Q: What does r²SCAN give for Na4O(O2) (space group P2/m)?
A: The electronic dielectric permittivity εel (r2SCAN meta-GGA) is 2.62.

Q: What does r2SCAN+D4 give for I2O5 (diiodine pentoxide) (space group Pbcn, No. 60)?
A: The cell volume per atom is 15 A^3/atom.